Si substituting for Al at the Σ3 (111)[1-10] symmetric tilt grain boundary in CsCl-type RuAl, one solute atom per 0.62 nm² / RPBE (remark: not checked against measurements) / solute binding energy at the most stable site relative to a substitutional site in bulk RuAl, negative if bound: 0.05 eV